First-principles data

gaseous MoF3Cl⁺, doublet, cation of: chlorotrifluoromolybdenum by ωB97X-D3(BJ) => largest angle subtended at Mo by two F atoms 125 degrees